{"compound": "Y3BiS6", "space_group": "C2/m", "method": "r²SCAN+rVV10", "density [g/cm³]": 4.26, "energy above competing phases [meV/atom]": 117, "cohesive energy [eV/atom]": 5.22}
{"compound": "AgCu2AsS4", "space_group": "Pmn21", "method": "HSE06+D3", "net moment [μB/atom]": 0.00}
{"compound": "Y4Cu2O9", "space_group": "P-421c", "method": "r²SCAN+U", "density [g/cm³]": 5.49, "energy above competing phases [meV/atom]": 46}
{"compound": "Hf4BN3", "space_group": "Pm-3m", "method": "r²SCAN", "volume [Å³/atom]": 12.1}